Calculated properties

PET-OMat-S (machine-learned potential) gives NiNb2S4TeSe (space group P-1, triclinic) (remark: doubtful: it includes the strain energy of another functional's geometry) a NiNb2S4Se2–NiNb2S4Te2 mixing energy (C2/m endmembers as reference) of 1.719 meV per atom.